Computed values

Crystal & Symmetry & Theory & Remark & Result \\
\hline
Ba$_3$F$_3$N & P2$_1$/m & r2SCAN meta-GGA & - & average on-site force constant of Ba 92 N/m; average on-site force constant of N 65 N/m; average on-site force constant of F 46 N/m \\
Ba2CuGe2O7 & P-421m & r2SCAN meta-GGA & - & average on-site force constant of Ba 92 N/m; average on-site force constant of Cu 156 N/m; average on-site force constant of Ge 581 N/m; average on-site force constant of O 222 N/m \\
AgCrS$_4$Ti & I2$_1$2$_1$2$_1$ & r2SCAN meta-GGA & - & average on-site force constant of Ag 78 N/m; average on-site force constant of Cr 162 N/m; average on-site force constant of Ti 114 N/m; average on-site force constant of S 139 N/m \\
Ca(HSeO$_3$)$_2$·H$_2$O & P$\bar{1}$ & r2SCAN meta-GGA & - & average on-site force constant of Ca 116 N/m; average on-site force constant of H 224 N/m; average on-site force constant of Se 563 N/m; average on-site force constant of O 313 N/m \\
MnSe2O5 & Pbcn & r2SCAN+U & - & average on-site force constant of Mn 131 N/m; average on-site force constant of Se 508 N/m; average on-site force constant of O 217 N/m \\
Ag2CrF6 & P-1 & r2SCAN+U & - & average on-site force constant of Ag 67 N/m; average on-site force constant of Cr 521 N/m; average on-site force constant of F 103 N/m \\
Sc$_2$Te$_3$ & R$\bar{3}$ & r2SCAN+rVV10 & - & average on-site force constant of Sc 100 N/m; average on-site force constant of Te 91 N/m \\
C$_6$TaTi$_5$ & C2/m & r2SCAN meta-GGA & - & average on-site force constant of Ti 270 N/m; average on-site force constant of Ta 337 N/m; average on-site force constant of C 258 N/m \\
FeO$_6$PtSb & P$\bar{3}$1c & r2SCAN+U & - & average on-site force constant of Fe 169 N/m; average on-site force constant of Pt 733 N/m; average on-site force constant of Sb 544 N/m; average on-site force constant of O 246 N/m \\
CaIn$_2$P$_2$ & R$\bar{3}$m & r2SCAN+rVV10 & - & average on-site force constant of Ca 71 N/m; average on-site force constant of In 119 N/m; average on-site force constant of P 130 N/m \\
B$_4$UW & Cmmm & r2SCAN meta-GGA & - & average on-site force constant of U 261 N/m; average on-site force constant of W 323 N/m; average on-site force constant of B 242 N/m \\
1T-CoTe$_2$ & - & r2SCAN+rVV10 & - & average on-site force constant of Co 147 N/m; average on-site force constant of Te 115 N/m \\
GaMgRhTi & F$\bar{4}$3m & r2SCAN meta-GGA & - & average on-site force constant of Mg 129 N/m; average on-site force constant of Ti 175 N/m; average on-site force constant of Rh 131 N/m; average on-site force constant of Ga 126 N/m \\
ZnAs & P-1 & r2SCAN meta-GGA & - & average on-site force constant of Zn 88 N/m; average on-site force constant of As 142 N/m \\
MnO$_6$Pd$_2$ & P$\bar{3}$1m & r2SCAN+rVV10 & - & average on-site force constant of Mn 391 N/m; average on-site force constant of Pd 611 N/m; average on-site force constant of O 246 N/m \\
TiP-type HfAs & P63/mmc & r2SCAN meta-GGA & - & average on-site force constant of Hf 158 N/m; average on-site force constant of As 192 N/m \\
langbeinite K$_2$Ni$_2$O$_{12}$S$_3$ & - & r2SCAN+U & - & average on-site force constant of K 30 N/m; average on-site force constant of Ni 180 N/m; average on-site force constant of S 1251 N/m; average on-site force constant of O 371 N/m \\
AsBiCrO$_6$ & C2 & r2SCAN+U & - & average on-site force constant of Bi 133 N/m; average on-site force constant of Cr 457 N/m; average on-site force constant of As 507 N/m; average on-site force constant of O 228 N/m \\
HO$_2$Rh & Pmn2$_1$ & r2SCAN meta-GGA & - & average on-site force constant of Rh 508 N/m; average on-site force constant of O 329 N/m; average on-site force constant of H 146 N/m \\
LiNbO2 & P63/mmc & r2SCAN meta-GGA & - & average on-site force constant of Li 48 N/m; average on-site force constant of Nb 548 N/m; average on-site force constant of O 214 N/m \\
H & Pa$\bar{3}$ & r2SCAN+rVV10 & At 298 K the displacement of H is too large for harmonic theory to hold & average on-site force constant of H 194 N/m \\
CuDy3S7Si & P63 & r2SCAN meta-GGA & - & average on-site force constant of Dy 116 N/m; average on-site force constant of Cu 113 N/m; average on-site force constant of Si 313 N/m; average on-site force constant of S 145 N/m \\
ordered Mg$_{0.4}$Cd$_{0.6}$Se & I$\bar{4}$m2 & r2SCAN+rVV10 & - & average on-site force constant of Mg 97 N/m; average on-site force constant of Cd 91 N/m; average on-site force constant of Se 117 N/m \\
BaNb$_2$O$_{11}$P$_2$ & R$\bar{3}$c & r2SCAN meta-GGA & - & average on-site force constant of Ba 63 N/m; average on-site force constant of Nb 496 N/m; average on-site force constant of P 985 N/m; average on-site force constant of O 306 N/m \\